DFT results

We ran DFT (r2SCAN) on a Ru dopant on a Fe site (RuFe) in FePd$_3$ (space group P6$_3$/mmc) (substitution level 1/6) and found that its D(E) averaged from about 0.4 eV below to about 0.4 eV above E$_F$ is 0.667 states/eV per atom, its spin polarization near E$_F$ is -42.82 %, its net spin magnetisation per cell is 24.94 μB and its max. atomic spin moment m$_s$ is 3.598 μB.
When a Mn dopant on a Hf site (MnHf) in ordered HfGa$_{0.5}$Al$_{1.5}$ (space group R$\bar{3}$m) (substitution level 1/8) is calculated with HSE12, the D(E) averaged from about 0.4 eV below to about 0.4 eV above E$_F$ is 0.235 states/eV per atom, the spin polarization near E$_F$ is 12.40 %, the net spin magnetisation per cell is 2.971 μB and the max. atomic spin moment m$_s$ is 4.315 μB.
When a neutral Ca vacancy in Ca2MnPd9 (space group P4/mmm) (24-atom cell) is calculated with SOGGA11, the D(E) averaged from about 0.4 eV below to about 0.4 eV above E$_F$ is 0.943 states/eV per atom, the spin polarization near E$_F$ is 1.00 %, the net spin magnetisation per cell is 9.312 μB and the max. atomic spin moment m$_s$ is 3.940 μB.
We ran DFT (PBEsol) on a Hf dopant on a vanadium site ($\mathrm{Hf_{V}}$) in L12 VPt$_3$ (substitution level 1/8) and found that its D(E) averaged from about 0.4 eV below to about 0.4 eV above E$_F$ is 0.969 states/eV per atom, its spin polarization near E$_F$ is 64.53 %, its net spin magnetisation per cell is 8.653 μB and its max. atomic spin moment m$_s$ is 1.487 μB.
We ran DFT (PBEsol) on Zn substituting for Pt (next to 12 Pt) in Pt7Cu (space group Fm-3m) (1 in 28) and found that its D(E) averaged from about 0.4 eV below to about 0.4 eV above E$_F$ is 1.069 states/eV per atom.
When Ca$_3$AlO (space group Pm$\bar{3}$m) is calculated with hybrid DFT (HSE06), the D(E) averaged from about 0.4 eV below to about 0.4 eV above E$_F$ is 0.408 states/eV per atom.
When a neutral As vacancy (VAs) (8-fold site) in Ca$_2$La$_4$As$_3$N$_2$ (space group I4/mmm) (supercell size: 33 atoms) is calculated with r²SCAN+rVV10, the D(E) averaged from about 0.4 eV below to about 0.4 eV above E$_F$ is 0.271 states/eV per atom.
When HfRuPtSi2 (space group I-4m2) is calculated with DFT (r2SCAN), the D(E) averaged from about 0.4 eV below to about 0.4 eV above E$_F$ is 0.344 states/eV per atom.
We ran MVS on a neutral native La interstitial ($\mathrm{La_{i}}$) in La$_6$IrTe$_2$ (space group P31m) (supercell size: 27 atoms) and found that its D(E) averaged from about 0.4 eV below to about 0.4 eV above E$_F$ is 0.918 states/eV per atom.
When Sr substituting for Ba (site 2 of 2) in Ba3Fe2AlO9 (space group P-3m1) (1 in 9) is calculated with SCAN+rVV10, the D(E) averaged from about 0.4 eV below to about 0.4 eV above E$_F$ is 0.221 states/eV per atom, the spin polarization near E$_F$ is 16.38 %, the net spin magnetisation per cell is 21.04 μB and the max. atomic spin moment m$_s$ is 3.855 μB.
We ran hybrid DFT (HSE06) on La2RuCo3 (space group P63/mmc) and found that its D(E) averaged from about 0.4 eV below to about 0.4 eV above E$_F$ is 0.598 states/eV per atom.
We ran r²SCAN+rVV10 on a Zn dopant on a Ni site (ZnNi) (site 1 of 6) in Ni$_6$Cu$_7$Al (space group Amm2) (Zn doping level: 8.33%) and found that its D(E) averaged from about 0.4 eV below to about 0.4 eV above E$_F$ is 0.725 states/eV per atom, its spin polarization near E$_F$ is -40.64 %, its net spin magnetisation per cell is 3.829 μB and its max. atomic spin moment m$_s$ is 0.534 μB.
We ran DFT (LDA) on a Li dopant on a Cu site (LiCu) (site 3 of 4) in ordered Mg$_{0.75}$Zn$_{0.25}$Cu$_2$ (space group Cm) (substitution level 1/24) and found that its D(E) averaged from about 0.4 eV below to about 0.4 eV above E$_F$ is 0.359 states/eV per atom.
We ran v2-sregTM on a Fe dopant on a Mo site (FeMo) (15-fold site) in Mo$_4$Ni$_3$ (space group Cmmm) (substitution level 1/16) (remark: doubtful: the cells may be in different spin or electronic states, so their differences needn't come from the stated change) and found that its D(E) averaged from about 0.4 eV below to about 0.4 eV above E$_F$ is 1.075 states/eV per atom.
We ran r²SCAN+SOC on NbAu$_2$ (space group Cmmm) and found that its D(E) averaged from about 0.4 eV below to about 0.4 eV above E$_F$ is 0.332 states/eV per atom.
When a Zn dopant on a Ni site (ZnNi) in ScNi$_4$Au (space group F$\bar{4}$3m) (Zn doping level: 6.25%) is calculated with DFT (PBEsol), the D(E) averaged from about 0.4 eV below to about 0.4 eV above E$_F$ is 1.013 states/eV per atom.
When LaCoO$_3$ (space group Pnma) is calculated with optB86b-vdW (remark: doubtful: the average over energy may be far from the value at the Fermi level itself, and can even change the other way), the D(E) averaged from about 0.4 eV below to about 0.4 eV above E$_F$ is 0.598 states/eV per atom.
When a Zr dopant on a Ti site (ZrTi) in Ti$_2$NbSi$_2$ (space group P4/mbm) (substitution level 1/12) is calculated with r²SCAN+rVV10, the D(E) averaged from about 0.4 eV below to about 0.4 eV above E$_F$ is 0.481 states/eV per atom.
When a Bi dopant on a Se site (BiSe) (site 3 of 5) in NbMo$_3$S$_3$Se$_5$ (space group Cm) (substitution level 1/10) is calculated with rev-vdW-DF2, the D(E) averaged from about 0.4 eV below to about 0.4 eV above E$_F$ is 0.453 states/eV per atom.
When CoPtPdCu (space group P4mm) is calculated with SOGGA11, the D(E) averaged from about 0.4 eV below to about 0.4 eV above E$_F$ is 0.969 states/eV per atom, the spin polarization near E$_F$ is -48.85 % and the max. atomic spin moment m$_s$ is 1.961 μB.
We ran hybrid DFT (HSE06) on a neutral C vacancy (site 3 of 3) in Hf6Zr2C3N5 (space group Cm) (48-atom cell) and found that its D(E) averaged from about 0.4 eV below to about 0.4 eV above E$_F$ is 0.228 states/eV per atom.
When Mn substituting for Co in Ir2Co (space group C2/m) (25% Mn) is calculated with DFT (PBEsol), the D(E) averaged from about 0.4 eV below to about 0.4 eV above E$_F$ is 1.210 states/eV per atom, the spin polarization near E$_F$ is 6.46 %, the net spin magnetisation per cell is 5.828 μB and the max. atomic spin moment m$_s$ is 2.041 μB.
When a Ta dopant on a Hf site (TaHf) in HfNb$_2$Mo (space group F$\bar{4}$3m) (substitution level 1/8) is calculated with r²SCAN+SOC, the D(E) averaged from about 0.4 eV below to about 0.4 eV above E$_F$ is 1.316 states/eV per atom.
When a Zr dopant on a Hf site (ZrHf) (14-fold site) in Hf$_3$Ru$_4$Al (space group R$\bar{3}$m) (substitution level 1/12) is calculated with hybrid DFT (HSE06), the D(E) averaged from about 0.4 eV below to about 0.4 eV above E$_F$ is 0.311 states/eV per atom.